Simulation summary

r²SCAN run on Nb5Se3Te (space group I4/m), random solid solution finished: average volume per atom = 20 Å³ per atom
HSE06 run on Cu2Ga2Se3S (space group C2), hydrogen at an interstitial site finished: trap level Et − Ev (+/-) = 1.06 eV, trap depth Ec − Et (+/-) = 0.48 eV